{"formula": "amorphous InGaZnO4 (cooled at 3 K/ps)", "case": "Ga atom (bonded to 5 O; 3.67 Å from the defect) at interstitial H (charge +1; as a hydroxyl; nearest metals Ga at 2.3 Å, Ga at 2.7 Å, In at 2.8 Å, Zn at 2.9 Å and In at 3.0 Å)", "xc": "LAK on r2SCAN geometries", "remark": "such values missed their lab check; a learned potential made the glass; includes a lasting rearrangement of the glass", "⁷¹Ga quadrupole coupling constant (C_Q) [MHz]": 14.4}